Simulation summary

tetragonal Nb$_{14}$MoZn (P4/mmm, No. 123); r2SCAN meta-GGA; width of hyperbolic range 0.00 eV; mean interband ε2 from 800 to 2500 nm 62
orthorhombic Y$_{5}$Zr$_{3}$ (Cmmm, No. 65); r2SCAN meta-GGA; width of hyperbolic range 0.00 eV; mean interband ε2 from 800 to 2500 nm 43
orthorhombic BaNi$_{2}$Ga$_{2}$ (Fddd, No. 70); r2SCAN meta-GGA; width of hyperbolic range 0.00 eV; mean interband ε2 from 800 to 2500 nm 34
orthorhombic BaAgZn$_{2}$ (Pmmn, No. 59); r2SCAN meta-GGA; width of hyperbolic range 0.00 eV; mean interband ε2 from 800 to 2500 nm 27
monoclinic La$_{3}$Cu$_{4}$Ga$_{2}$ (C2/m, No. 12); r2SCAN meta-GGA; width of hyperbolic range 0.00 eV; mean interband ε2 from 800 to 2500 nm 45
orthorhombic YZn$_{10}$Al$_{2}$ (Fmmm, No. 69); r2SCAN meta-GGA; width of hyperbolic range 0.00 eV; mean interband ε2 from 800 to 2500 nm 50
hexagonal LaY$_{3}$ (P$\bar{6}$m2, No. 187); r2SCAN meta-GGA; width of hyperbolic range 0.00 eV; mean interband ε2 from 800 to 2500 nm 32
orthorhombic Sc$_{5}$Rh$_{2}$Al$_{4}$ (Pbam, No. 55); r2SCAN meta-GGA; width of hyperbolic range 0.00 eV; mean interband ε2 from 800 to 2500 nm 43